{"formula": "HgZnTe2", "sg": "Pmn2_1", "xc": "r2SCAN+rVV10 and r2SCAN", "maximum longitudinal piezoelectric coefficient e_33* [C/m2]": 0.09, "effective d_33 along the optimum direction [pC/N]": 2.4, "largest shear component of the piezoelectric strain tensor [pC/N]": 3.8, "magnitude of the hydrostatic piezoelectric coefficient d_h [pC/N]": 0.2, "piezoelectric voltage constant g_33 maximized over crystal orientation [mV m/N]": 18.0, "maximum thickness-mode electromechanical coupling coefficient k_t² [%]": 0.1}
{"formula": "Rb2KInF6", "sg": "I4/m", "case": "electrons", "xc": "r2SCAN + SOC", "Seebeck coefficient (1e+18 cm⁻³ doping, 900 K) [uV/K]": -565, "Seebeck coefficient (1e+19 cm⁻³ doping, 900 K) [uV/K]": -368, "Seebeck coefficient (1e+20 cm⁻³ doping, 900 K) [uV/K]": -181}
{"formula": "YbCdSn", "sg": "P-62m", "xc": "r²SCAN", "root-mean-square displacement of Yb along one axis at 0 K [angstrom]": 0.039, "root-mean-square displacement of Cd along one axis at 0 K [angstrom]": 0.045, "root-mean-square displacement of Sn along one axis at 0 K [angstrom]": 0.039}
{"formula": "FeGeO3 clinopyroxene", "sg": "C2/c", "xc": "r2SCAN+U", "magnetic moment per atom [μB/atom]": 0.00}
{"formula": "CuAl(SO4)2", "sg": "C2/m", "case": "holes", "xc": "HSE06 + SOC", "remark": "The holes are so heavy that they may hop rather than move in bands, which the calculation assumes", "Seebeck coefficient (1e+18 cm⁻³ doping, 300 K) [uV/K]": 801, "Seebeck coefficient (1e+19 cm⁻³ doping, 300 K) [uV/K]": 602, "Seebeck coefficient (1e+20 cm⁻³ doping, 300 K) [uV/K]": 404, "Seebeck coefficient (1e+21 cm⁻³ doping, 300 K) [uV/K]": 202}
{"formula": "YInTe3", "sg": "Ama2", "xc": "r2SCAN and r2SCAN+rVV10", "n_a": 2.852, "refractive index n_b (E ∥ b)": 2.473, "n (E ∥ c)": 2.939}
{"formula": "manganese gallium oxide (MnGa2O4)", "sg": "I-4", "case": "temperature: 600 K", "xc": "r2SCAN+U", "lattice thermal conductivity (κ_l) along [100] [W/(m·K)]": 5.9, "lattice contribution to the b-axis thermal conductivity [W/(m·K)]": 5.9, "lattice thermal conductivity along [001] [W/(m·K)]": 8.1}
{"formula": "alpha-YDS", "case": "holes", "xc": "r2SCAN + SOC", "remark": "The holes are so heavy that they may hop rather than move in bands, which the calculation assumes", "Seebeck coefficient (1e+18 cm⁻³ doping, 900 K) [uV/K]": 793, "Seebeck coefficient (1e+19 cm⁻³ doping, 900 K) [uV/K]": 595, "Seebeck coefficient (1e+20 cm⁻³ doping, 900 K) [uV/K]": 396, "Seebeck coefficient (1e+21 cm⁻³ doping, 900 K) [uV/K]": 198}